First-principles data

When Hf2PdSi2 [#127] is calculated with PBEsol, the electronic density of states near the Fermi level (within about 0.2 eV) is 0.357 states/eV per atom. When MgHfO3 [#99] is calculated with PBEsol, the V/N is 13.4 Å³/atom. We ran HSE06 on Cs2MgCdAg2S4 [#21] (in the unit cell of Cs2MgZnAg2S4) and found that its strong optical absorption onset E_onset at 10 μm⁻¹ is 4.107 eV, its reflectance at 589 nm is 13.42 %, its RI at 589 nm is 2.156, its optical constant k at λ = 589 nm is 0.000, its RI at 193 nm is 2.050 and its optical constant k at λ = 193 nm is 1.413. We ran SevenNet-l3i5 (machine-learned potential) on Ni4SnSb [#99] and found that its lowest zone-center optical phonon frequency (negative if imaginary) is 80.30 cm-1. When Co2InGe [#225] is calculated with r2SCAN, the total magnetic moment per atom is 0.41 Bohr magnetons per atom. We ran PBEsol on Ru4Co [#71] and found that its electronic density of states near the Fermi level (within about 0.2 eV) is 1.100 states/eV per atom. We ran r2SCAN on Ti3Ag3Co2 [#166] (in the unit cell of Ti3Ag3Pt2) and found that its electronic density of states near the Fermi level (within about 0.2 eV) is 1.020 states/eV per atom, its DOS spin polarization near E_F is 0.22 % and its highest spin moment of any atom is 1.893 μB. When In7Pb5 [#25] is calculated with r2SCAN, the distance from In to its farthest first-shell neighbor is 3.697 Å.